Calculated properties

When La-doped wurtzite GaN with La on 8.33% of cation sites ((0001) film at -1% biaxial strain, one quasi-random Ga44La4N48 cell, uniform polarization reversal through the layered hexagonal structure) is calculated with HSE06 on r2SCAN+rVV10 geometries (remark: not checked against measurements), the switching barrier is 523.3 meV per formula unit. We ran r2SCAN+rVV10 on B4-type AlN with 25% of its cation sites occupied by In, columnar dopant ordering along the c axis (stress-free, Al36In12N48 cell, uniform polarization reversal through the layered hexagonal structure) (remark: not checked against measurements) and found that its switching barrier is 359.2 meV per formula unit, its energy of the reversed state relative to the start, with the dopants left in place is -0.1 meV per formula unit and its spontaneous polarization (half the charge switched along c) is 127.2 μC/cm². When Hf0.5Zr0.5O2 (Pca2₁) ((001) film at -3% biaxial strain, one quasi-random Hf16Zr16O64 cell, uniform polarization reversal with the polar and spacer layers swapping roles) is calculated with DFT-LDA (remark: not checked against measurements), the switching barrier is 57.2 meV per formula unit and the spontaneous polarization (half the charge switched along c) is 64.9 μC/cm². When calcium- and titanium-codoped wurtzite AlN, with 8.33% and 8.33% of cation sites occupied, respectively (stress-free, one quasi-random Al40Ca4Ti4N48 cell, uniform polarization reversal through the layered hexagonal structure) is calculated with r2SCAN meta-GGA (remark: not checked against measurements), the switching barrier is 193.7 meV per formula unit, the energy of the reversed state relative to the start, with the dopants left in place is 15.1 meV per formula unit and the spontaneous polarization (half the charge switched along c) is 126.7 μC/cm².